Calculated properties

At the TASK level, CdZn5STe3Se2 (Pm) shows a hole conductivity effective mass (directional harmonic mean) of 0.369 m₀. At the r²SCAN+D4+SOC level, triclinic C10H11NTe (P-1) (at 2 GPa) shows a hole conductivity effective mass (directional harmonic mean) of 2.174 m₀. According to GGA-PBEsol, monoclinic C13H11Br2N2Sb (Cm) (+2% biaxial strain in the (001) plane) (remark: doubtful) has a hole conductivity effective mass (directional harmonic mean) of 8.851 m₀. At the r²SCAN+D3(BJ) level, trigonal Ga5Al3Se5S3 (P3m1) shows a hole conductivity effective mass (directional harmonic mean) of 0.586 m₀.